Computed values

Task: estimate the r²SCAN+rVV10 result for the reaction AsH3 → AsH2* + H* (with the H going to the surface's O, opening one of the surface's Si-O bonds) on methylated amorphous SiO2 (a model of SiOCH), with 2.8 Si-CH3 and 1.4 OH per nm² (1.45 nm² cell) (remark: one patch of a glass that a learned potential made; the slab may have a lower form).
Answer: Bader atomic charge of the Si atom taking part in the reaction, at the transition state 3.17 e, Bader atomic charge of the O atom taking part in the reaction, at the transition state -1.56 e, Bader atomic charge of the As atom taking part in the reaction, at the transition state 0.07 e and Bader atomic charge of the H atom taking part in the reaction, at the transition state 0.54 e